formula	space group	case	theory	remark	surface energy [J m-2]
Pt2Cu3	R-3m	(0001) surface	r2SCAN	-	1.59
Co2FeO4 (iron cobaltite)	Imma	(0 0 1) surface	r2SCAN	may be polar	1.38
MnFe3(1 1 1) surface	Pm-3n	-	r2SCAN	-	2.46
Cu2ZnSiTe2Se2(1 0 0) surface	Fmm2	-	r²SCAN+rVV10	-	0.65